First-principles data

In substituting for Al in AgAl in Fd-3m (1 in 16) was studied in GGA-PBEsol, where its substitution energy E_sub equals 0.37 eV.
Mg3Y2Au4(11-20) in #164 (d_slab = 9.5 Å) was studied in optB88-vdW (remark: doubtful: it includes the strain energy of another functional's geometry), where its surface energy σ equals 1.23 J m-2.
Hg3Se2Te in #9 was studied in PET-OMAD-S+D3(BJ) (machine-learned potential), where its atomic volume equals 29.6 A^3/atom.
Within r2SCAN+D3(BJ)-ATM, Zr2CuSi4 in #63 is found to have a theoretical band gap of 0.00 eV.
ordered In0.2Ga0.2Al0.6Sb(010) in #8 (d_slab = 4.4 Å) was studied in HSE06, where its ionization potential equals 5.42 eV.
Within r²SCAN, the point defect Hf_Ti in TiIrSi in #62 (25% Hf doping) is found to have an electronic DOS in a window of about ±0.4 eV centered on the Fermi energy of 0.572 states/eV per atom.
Within HSE06, Zn substituting for Si (next to 1 Ir, 1 Si and 7 Y) in Y2IrSi2 in C2/m (1 in 12) (remark: doubtful: the average over energy may be far from the value at the Fermi level itself, and can even change the other way) is found to have an electronic DOS in a window of about ±0.4 eV centered on the Fermi energy of 0.438 states/eV per atom.
Ba3Ag4Sn2(110) in #12 (d_slab = 8.9 Å) was studied in r2SCAN+SOC, where its electronic DOS in a window of about ±0.2 eV centered on the Fermi energy equals 0.706 states/eV per atom.
Within HSE06, a slab cut parallel to the (0001) plane of Ba2NiF6 (thickness ≈ 9 Å, indices referred to the ordered cell, Ca substituted for the outermost Ba) is found to have an electron affinity of 1.25 eV.
Within TM, Sc3Zr(0001) in #194 (d_slab = 5.1 Å) (remark: doubtful: it includes the strain energy of another functional's geometry) is found to have a surface energy σ of 1.50 J m-2.
Within r²SCAN, L10 FeNi(110) in #123 (d_slab = 5.2 Å) is found to have a WF of 4.68 eV.
Within MS1, CoPt(001) in #129 (d_slab = 7.2 Å) is found to have a WF of 5.32 eV.